Computed values

SrPd<sub>2</sub>Ge<sub>2</sub> in I4/mmm, #139 / r²SCAN, intrinsic part, bands filled at 300 K / r2SCAN SHC 57 ħ/e S/cm / r²SCAN intrinsic SHC for a spin current polarized along its flow direction 92 ħ/e S/cm
LaHgBi<sub>2</sub> in P4/nmm, #129 / r²SCAN, intrinsic part, bands filled at 300 K / r2SCAN SHC 347 ħ/e S/cm / r²SCAN intrinsic SHC for a spin current polarized along its flow direction 120 ħ/e S/cm
Pd2PtH2 in Imm2 / r²SCAN, intrinsic part, bands filled at 300 K / r2SCAN SHC 551 ħ/e S/cm / r²SCAN intrinsic SHC for a spin current polarized along its flow direction 280 ħ/e S/cm